DFT results

Within TASK, H interstitial defect in the vicinity of the monoclinic ZrO2(001)/a-SiO2 interface (6.3 Å into the amorphous SiO2 from interface 1, bonded to 1 O at charge +1, bonded to 1 Si at charge -1) (remark: one site in one model; its depth differs with its charge; the same calculation in HSE06 missed its lab check) is found to have an effective correlation energy U (charge 0) of -1.49 eV.
Within DFT (r2SCAN), extra H atom at an interstitial site near the amorphous HfO2/amorphous SiO2 interface (5.5 Å into the amorphous HfO2 from interface 2, bonded to 1 O at charge +2, bonded to 3 Hf at charge -1) (remark: one site in one model; the H stays a proton, with its electrons on the stack's own atoms; the same calculation in HSE06 missed its lab check) is found to have an effective correlation energy U (charge 0) of -3.88 eV.
an interstitial O2 molecule in amorphous In-Zn oxide (In:Zn = 5:1) (at a site beside a void where it rests at charge 0 as a triplet O2 molecule, with O bonded to no metal, and O bonded to In at 2.46 Å) was studied in DFT (r2SCAN) (remark: a learned potential made the glass; not checked against measurements, and a related check on crystals missed; one site in one model; in a larger cell the conduction band may take its electrons), where its effective correlation energy U equals 0.42 eV.
Within hybrid DFT (HSE06), extra H atom at an interstitial site near the amorphous Al2O3/amorphous In3GaZn2O8 interface (0.2 Å into the amorphous Al2O3 from interface 2, bonded to 1 O at charge +1, bonded to 1 Ga at charge -1) (remark: one site in one model; the H stays a proton, with its electrons on the stack's own atoms; its depth differs with its charge; this method missed its lab check) is found to have an effective correlation energy U (charge 0) of -2.44 eV.
H_i near the SiO2/Si0.75Ge0.25(001) interface, Si0.75Ge0.25 strained to Si (1.9 Å into the amorphous SiO2 from interface 2, bonded to 1 O at charge +1, bonded to 1 Si at charge -1) was studied in TASK (remark: one site in one model; a lower state of another sort isn't counted; the H stays a proton, with its electrons on the stack's own atoms; its depth differs with its charge; the same calculation in HSE06 missed its lab check), where its effective correlation energy U (charge 0) equals -0.22 eV.
a Si vacancy close to the SiO2/4H-SiC interface, SiO2 covering both polar faces of the 4H-SiC (0.7 Å into the 4H-SiC from interface 1, the Si face, (0001), of 4H-SiC against SiO2, at a site bonded to 3 C + 1 O) was studied in DFT (r2SCAN) (remark: one site in one model; not converged with the cell's size; the same calculation in HSE06 missed its lab check), where its effective correlation energy U (charge -3) equals 0.59 eV.
Within HISS, interstitial O in amorphous In-Zn-O with an In/Zn atomic ratio of 1/1 (at a site where it rests at charge 0 as a peroxide ion, with O bonded to Zn at 1.99 Å, Zn at 2.16 Å, In at 2.21 Å, and O bonded to Zn at 2.12 Å, Zn at 2.19 Å, In at 2.30 Å) (remark: a learned potential made the glass; not checked against measurements, and a related check on crystals missed; a single hole may be bound too weakly; one site in one model) is found to have an effective correlation energy U of -0.63 eV.
Within hybrid DFT (HSE06), interstitial H near the interface of Al2O3 on GaN(0001) (5.1 Å into the GaN from interface 2, the N face, (000-1), of GaN against Al2O3, bonded to 1 N at charge +1, bonded to 3 Ga at charge -1) (remark: one site in one model; this method missed its lab check) is found to have an effective correlation energy U (charge 0) of -1.85 eV.
O_i point defect near the SiO2-on-Si3N4 interface (1.9 Å into the amorphous SiO2 from interface 1, bonded to 2 Si at charge +2, bonded to 2 Si at charge -2) was studied in hybrid DFT (HSE06) (remark: one site in one model; includes a wider rearrangement of the stack; the defect moves or rebonds away from this site; this method missed its lab check), where its effective correlation energy U (charge -1) equals -2.34 eV.
a •Si≡Si_2O centre near the interface of Si(001)/SiO2/Al:HfO2 (0.5 Å into the Si from interface 4, the lower (001) face of Si against SiO2) was studied in TASK (remark: one site in one model; the same calculation in HSE06 failed its lab check), where its effective correlation energy U (charge 0) equals 1.05 eV.
interstitial O in amorphous In-Ga-Zn oxide (In:Ga:Zn = 3:2:1) (at a site where it rests at charge 0 as a peroxide ion, with O bonded to Ga at 1.89 Å, Ga at 2.06 Å, and O bonded to Ga at 2.08 Å, In at 2.15 Å, In at 2.34 Å) was studied in HSE06 (relaxed in HSE06) (remark: a learned potential made the glass; not checked against measurements, and a related check on crystals missed; one site in one model), where its effective correlation energy U equals -0.46 eV.
N on O's site in amorphous In-Ga-Zn oxide (In:Ga:Zn = 1:3:2) (at an O site originally bonded to Ga at 1.86 Å, Ga at 1.89 Å, In at 2.19 Å) was studied in DFT (r2SCAN) (remark: a learned potential made the glass; not checked against measurements, and a related check on crystals missed; a single hole may be bound too weakly; one site in one model; includes a lasting rearrangement of the glass), where its effective correlation energy U equals -0.58 eV.
Within hybrid DFT (HSE06), an O vacancy near the interface of orthorhombic Hf0.5Zr0.5O2(100) on amorphous SiO2 (4.4 Å into the amorphous SiO2 from interface 1, at a site bonded to 2 Si) (remark: one site in one model; not converged with the cell's size; this method missed its lab check) is found to have an effective correlation energy U (charge +1) of -0.04 eV.
Al2O3/Al0.25Ga0.75N(0001) interface with a nearby nitrogen vacancy (4.0 Å into the Al0.25Ga0.75N from interface 1, the Ga face, (0001), of Al0.25Ga0.75N against Al2O3, at a site bonded to 2 Al + 2 Ga) was studied in TASK (remark: one site in one model; the same calculation in HSE06 missed its lab check), where its effective correlation energy U (charge +2) equals -0.13 eV, its effective correlation energy U (charge +1) equals 2.99 eV and its effective correlation energy U (charge 0) equals 0.26 eV.
Within DFT (r2SCAN), the self-trapped-hole peroxide state (q = +2) in a-In-Ga-Zn-O with In:Ga:Zn = 2:3:1 (on atoms within a few Å of an O site at the top of the valence band, originally bonded to Zn at 1.90 Å, Zn at 1.92 Å, In at 2.07 Å) (remark: a learned potential made the glass; not checked against measurements, and a related check on crystals missed; a single hole may be bound too weakly; one site in one model; the holes would rather be in the valence band) is found to have an effective correlation energy U of -0.17 eV.
near-interface O vacancy in HfO2/Si(001) (2.6 Å into the amorphous HfO2 from interface 2, the lower (001) face of Si against HfO2, at a site bonded to 3 Hf) was studied in TASK (remark: one site in one model; a lower structure may be missing; the same calculation in HSE06 missed its lab check), where its effective correlation energy U (charge +1) equals 0.48 eV.